Calculated properties

Calculations on oxygen vacancy with incorporated sulfur near the interface between amorphous La$_{2}$O$_{3}$ and the amorphous SiO$_{2}$ beneath it (1.8 Å into the amorphous La2O3 from interface 1) with r2SCAN (remark: one site in one model; the defect moves or rebonds away from this site; includes a wider rearrangement of the stack; an unsure charge correction; its depth differs with its charge; the same calculation in HSE06 missed its lab check) yield a transition level above valence band of amorphous La2O3 (+2/0) of 1.59 eV.
With HSE06, we obtain for a-La$_{2}$O$_{3}$/a-HfO$_{2}$ interface with a nearby oxygen vacancy (1.3 Å into the amorphous HfO2 from interface 1, at a site bonded to 3 Hf + 1 La) (remark: one site in one model; a metastable level; the glass itself may hold the carrier; this method missed its lab check) a transition level above valence band of amorphous La2O3 (0/-1) of 4.20 eV, a transition level below conduction band of amorphous La2O3 (0/-1) of 0.53 eV, a transition level above valence band of amorphous HfO2 (0/-1) of 4.88 eV and a transition level below conduction band of amorphous HfO2 (0/-1) of 0.68 eV.